Simulation summary

DFT (LDA) predicts that magnesium germanium nitride (MgGeN2) [R3m] has a unit cell dimension a of 3.168 Å, a unit cell dimension c of 16.04 Å, a calculated density of 4.464 g cm⁻³ and an average nearest-neighbor distance ⟨dNN⟩ of 1.860 Å. When MgGeN2 (Pna21) is measured, the density is 4.41 g/cm³ (X-ray density, X-ray powder diffraction).
DFT-PBEsol gives In2BSb3 [I-4m2] a B0 of 54 GPa.
DFT-PBE predicts that Ca2PbSnO6 [I4/m] has an E_form of -1.82 eV/atom.
PBE+U predicts that LiCoGaF6 [P321] has a largest atomic spin magnetic moment of 2.810 Bohr magnetons.